Computed values

Calculations on the reaction [C4H9S]* + Mo(C6H6)2 → [C4H9S]Mo(C6H6)* + C6H6 at a full inhibitor layer of butanethiol (bound by BuSH → C4H9S* + ½ H2; 5.6 per nm²) on bare TiN(100) slab (cell footprint 1.78 nm²) with r2SCAN+rVV10 (remark: not checked against measurements; from a constrained structure, not a true saddle; its electronic state is in doubt; the reference layer relaxed to a lower form) yield a surface reaction barrier starting from the adsorbed state of 5.60 eV.
Calculations on B on Sb's site in zinc-blende GaSb (F-43m) with r2SCAN+rVV10 with HSE06 band edges (remark: a further charge may be stable) yield a maximum stable charge state, q_max of 0.00 e and a minimum stable charge q_min of -2 e.
Calculations on Cr at a substitutional site in copper (Fm-3m) with r2SCAN + defect scattering theory (remark: the functionals differ widely) yield a residual resistivity per atomic percent in the dilute limit of 3.09 μΩ cm per at.%.
Calculations on the gas-phase reaction Hf(CH3)2Cp2 + SiH3OH → Hf(OSiH3)(CH3)Cp2 + CH4 (second reactant: a molecular model of a lone silanol, in its smallest model; surface modeled: silica) with ωB97M-V//ωB97X-D3(BJ) yield an Eckart tunnelling factor κ at 100 °C for the highest TS of 1.2, an Eckart tunnelling factor κ at 200 °C for the highest TS of 1.1, an Eckart tunnelling factor κ at 300 °C for the highest TS of 1.1 and an Eckart tunnelling factor κ at 400 °C for the highest TS of 1.